DFT results

## cubic Sc$_{3}$GaAs$_{4}$ (space group P$\bar{4}$3m), neutral Ga vacancy (V$_\text{Ga}$)
r2SCAN meta-GGA results
vacancy-induced Δμ$_{tot}$: 0.00 μ_B

## SrLa2Al3O9 (space group P-3m1), neutral O vacancy
r2SCAN meta-GGA results
vacancy-induced Δμ$_{tot}$: -3.89 μ_B

## monoclinic lead metaborate (space group P2$_{1}$/c), neutral O vacancy (V$_\text{O}$)
r2SCAN meta-GGA results
vacancy-induced Δμ$_{tot}$: 0.00 μ_B

## Tc3NiPd2 (space group P63/mmc), neutral Ni vacancy
r2SCAN meta-GGA results
vacancy-induced Δμ$_{tot}$: 0.00 μ_B

## Ba2CaOsO6 (space group Fm-3m), neutral O vacancy
DFT (PBEsol) results
vacancy-induced Δμ$_{tot}$: 0.80 μ_B

## rhombohedral Ni$_{37}$MnO$_{38}$ (space group R$\bar{3}$), neutral Ni vacancy (V$_\text{Ni}$)
r²SCAN+U results
vacancy-induced Δμ$_{tot}$: 0.00 μ_B

## LiSr4AsTe2Se (space group P63/mmc), neutral Se vacancy
r²SCAN+rVV10 results
vacancy-induced Δμ$_{tot}$: 0.00 μ_B

## tetragonal NdOsGeSi$_{2}$ (space group I4mm), neutral Nd vacancy (V$_\text{Nd}$)
r2SCAN meta-GGA results
remark: 4f moments left out
vacancy-induced Δμ$_{tot}$: 0.00 μ_B

## α-lithium gallate (space group R$\bar{3}$m), neutral O vacancy (V$_\text{O}$)
r2SCAN meta-GGA results
vacancy-induced Δμ$_{tot}$: 0.00 μ_B

## orthorhombic Ni$_{3}$Pt$_{13}$ (space group Amm2), neutral Ni vacancy (V$_\text{Ni}$)
r2SCAN meta-GGA results
vacancy-induced Δμ$_{tot}$: -1.72 μ_B

## Y2CdSe4 (space group Cmc21), neutral Se vacancy
r²SCAN+rVV10 results
vacancy-induced Δμ$_{tot}$: 0.00 μ_B

## Hf2Sn (space group P63/mmc), neutral Hf vacancy
r2SCAN meta-GGA results
vacancy-induced Δμ$_{tot}$: 0.00 μ_B

## trigonal Sc$_{18}$Hf$_{4}$Zn$_{41}$ (space group P3), neutral Hf vacancy (V$_\text{Hf}$)
r2SCAN meta-GGA results
vacancy-induced Δμ$_{tot}$: 3.15 μ_B

## hexagonal Ca$_{15}$PoS$_{14}$ (space group P6$_{3}$/mmc), neutral S vacancy (V$_\text{S}$)
r2SCAN meta-GGA results
vacancy-induced Δμ$_{tot}$: 0.00 μ_B

## monoclinic Ca$_{2}$FeAlO$_{6}$ (space group P2$_{1}$/c), neutral O vacancy (V$_\text{O}$)
r2SCAN meta-GGA results
vacancy-induced Δμ$_{tot}$: 1.99 μ_B

## ZrAl4C4 (space group P-3m1), neutral Al vacancy
r2SCAN meta-GGA results
vacancy-induced Δμ$_{tot}$: 0.00 μ_B

## triclinic KSr$_{7}$Ir$_{4}$Ta$_{4}$O$_{24}$ (space group P1), neutral O vacancy (V$_\text{O}$)
r2SCAN meta-GGA results
vacancy-induced Δμ$_{tot}$: 1.1 μ_B

## cubic LiIn$_{5}$Se$_{8}$ (space group F$\bar{4}$3m), neutral Li vacancy (V$_\text{Li}$)
r²SCAN+rVV10 results
vacancy-induced Δμ$_{tot}$: 0.00 μ_B

## orthorhombic Ra$_{3}$ZnTe$_{4}$ (space group Pnma), neutral Zn vacancy (V$_\text{Zn}$)
r²SCAN+rVV10 results
vacancy-induced Δμ$_{tot}$: 0.00 μ_B

## AgHgCdInSe4 (space group I-4), neutral Ag vacancy
r²SCAN+rVV10 results
vacancy-induced Δμ$_{tot}$: 0.00 μ_B

## orthorhombic Cu$_{2}$SiTe$_{2}$Se (space group Cmc2$_{1}$), neutral Se vacancy (V$_\text{Se}$)
r2SCAN meta-GGA results
vacancy-induced Δμ$_{tot}$: 0.00 μ_B

## trigonal Mn$_{2}$In$_{2}$Ti$_{4}$N$_{5}$ (space group P$\bar{3}$m1), neutral In vacancy (V$_\text{In}$)
r2SCAN meta-GGA results
vacancy-induced Δμ$_{tot}$: 0.89 μ_B

## LiBe2BO4 (space group Pnma), neutral O vacancy
r2SCAN meta-GGA results
vacancy-induced Δμ$_{tot}$: 0.00 μ_B

## HfAs2O7 (space group C2), neutral O vacancy
r2SCAN meta-GGA results
vacancy-induced Δμ$_{tot}$: 0.00 μ_B